Computed values

* vacancy-compensated Ba-doped Pca2₁ HfO<sub>2</sub>, Ba on 3.12% of cation sites and vacancies on 1.56% of O sites, Hf<sub>31</sub>BaO<sub>63</sub> SQS supercell, one configuration, matched to the polar phase's (001) plane at -2% biaxial strain, own lowest-energy orientation: DFT (r2SCAN) (remark: not checked against measurements) energy relative to the polar orthorhombic Pca2_1 film -22.2 meV per formula unit
* vacancy-compensated Y-doped ZrO<sub>2</sub> (monoclinic, P21/c) with 6.25% Y on cation sites and 1.56% vacancies on O sites, Zr<sub>30</sub>Y<sub>2</sub>O<sub>63</sub> SQS supercell, one configuration, matched to the polar phase's (001) plane at -1% biaxial strain, own lowest-energy orientation: DFT (PBEsol) (remark: not checked against measurements) energy relative to the polar orthorhombic Pca2_1 film -30.3 meV per formula unit
* P21/c phase of HfO<sub>2</sub>, +1% biaxial strain relative to the polar phase's (101) plane, lowest-energy orientation for this phase: DFT (r2SCAN) (remark: not checked against measurements; the monoclinic phase is strongly distorted) energy relative to the polar orthorhombic Pca2_1 film 42.7 meV per formula unit
* polar orthorhombic (Pca21) ZrO2, clamped to the polar phase's (001) plane at -2% biaxial strain, in its own lowest orientation: r²SCAN+rVV10 (remark: not checked against measurements) energy relative to the polar orthorhombic Pca2_1 film -23.3 meV per formula unit